Computed values

Calculations on a neutral Li vacancy defect (site 6 of 6) in Li6CuB4O10 (P1, #1) (42-atom supercell, elemental reference states) with AM05 (remark: doubtful: it includes the strain energy of another functional's geometry) yield a formation energy E_f of 2.5 eV.
Calculations on the (110) face of NaAlF4 (sodium tetrafluoroaluminate) (Cmcm, #63) (3.5 Å thick film) with DFT (r2SCAN) yield a mean NN distance of 1.821 Å, a z_max − z_min of the slab's atomic positions of 3.634 Å and a min. internuclear distance of 1.682 Å.
With DFT (r2SCAN), we obtain for the (11-20) face of LiBa2AgP2 (lithium barium silver phosphide) (P-6m2, #187) (11.1 Å thick film) an EA of 2.4 eV.
With DFT-PBEsol, we obtain for a neutral H interstitial in Nb5Pd2 (I4/mmm) (35-atom cell) an electronic density of states near the Fermi level (within about 0.4 eV) of 0.868 states/eV per atom.
Calculations on the intermetallic Ir2PdGa3(101) surface (P4/mmm, #123) (5.6 Å thick film) with DFT-PBEsol yield a computed E_gap of 0.0 eV.
Calculations on the intermetallic MgFeIr2(110) surface (Fm-3m, #225) (4.3 Å thick film) with DFT (r2SCAN) (remark: doubtful) yield a vacuum work function of 4.3 eV.
Calculations on Sn replacing Ir in intermetallic NbIr3 (Pm-3m, #221) (1 out of 24) with PBEsol+DMFT yield a highest long-lived on-site d-electron moment in the paramagnetic (PM) phase of 0.040 μB and a max. instantaneous d moment of 1.694 μB.
Calculations on Ni replacing Fe in FeN2 (iron dinitride) (Pnnm, #58) (1 out of 8) with DFT-PBEsol yield a substitutional energy of 0.6 eV.
With mBEEF, we obtain for neutral antisite Br on the Cl sublattice in RbBrCl2 (R-3m, #166) (48-atom supercell, elemental reference states) (remark: doubtful: it includes the strain energy of another functional's geometry) a formation energy E_f of 0.3 eV.
With DFT (LDA), we obtain for the intermetallic Ba2SrMg(110) surface (P4mm, #99) (9.0 Å thick film) a computed E_gap of 0.0 eV.
Calculations on the intermetallic La4RhPd(101) surface (P4/mcc, #124) (9.5 Å thick film) with HSEsol yield a computed E_gap of 0.0 eV.
Calculations on a (11-20) film of InAl2NAs2 (about 8 Å thick (on the ordered crystal's own axes), with P for the outermost As) with DFT (r2SCAN) yield a VBM depth below vacuum of 5.6 eV.
Calculations on a neutral Cs vacancy in CsLaIn2Br6 (R3) (40-atom cell, from the pure elements) with optPBE-vdW (remark: doubtful: it includes the strain energy of another functional's geometry) yield a formation energy E_f of 3.6 eV.
With MACE-MPA-0 (machine-learned potential), we obtain for PtGeTe (Pca21, #29) a volume per atom of 21 Å³/atom.
Calculations on intermetallic MgHfFe4 (F-43m, #216) with DFT (r2SCAN) yield an electronic density of states near the Fermi level (within about 0.4 eV) of 0.786 states/eV per atom, a spin polarisation in the vicinity of the Fermi level of -48.46 % and a maximum site-projected spin moment of 2.446 μB.
Calculations on Fe replacing Mn (next to 1 Ag, 5 Mn and 8 Pd) in intermetallic Mn4Pd5Ag (P4/mmm, #123) (with 25% iron) with hybrid DFT (HSE06) (remark: not the ground state) yield an electronic density of states near the Fermi level (within about 0.4 eV) of 0.308 states/eV per atom, a spin polarisation in the vicinity of the Fermi level of -23.19 %, a net spin magnetic moment per cell of 18.47 μB and a maximum site-projected spin moment of 4.498 μB.